{"formula": "bare ruthenium(0001)", "case": "reaction HfCp(NMe2)3 → C11H22HfN3* + H* (by C-H scission; HfCp(NMe2)3 = (cyclopentadienyl)tris(dimethylamido)hafnium) at a full inhibitor layer of methanethiol (bound by MeSH → CH3S* + ½ H2; 6.3 per nm²), less one molecule per cell,, 1.57 nm² surface unit cell", "xc": "r2SCAN+rVV10", "remark": "the inhibitors move aside, over an unknown barrier", "reacting C-H distance at the transition state [Å]": 1.81, "reacting H-Ru distance at the transition state [Å]": 1.72, "reacting C-Ru distance at the transition state [Å]": 2.68}
{"formula": "bare tungsten(110)", "case": "reaction MoCp2H2 → C10H11Mo* + H* (by C-H scission; MoCp2H2 = bis(cyclopentadienyl)dihydridomolybdenum) at a full inhibitor layer of acetic acid (bound by AcOH → C2H3O2* + ½ H2; 7.4 per nm²), less one molecule per cell,, 1.48 nm² surface unit cell", "xc": "r2SCAN+rVV10", "reacting C-H distance at the transition state [Å]": 1.98, "reacting H-W distance at the transition state [Å]": 2.00, "reacting C-W distance at the transition state [Å]": 3.78}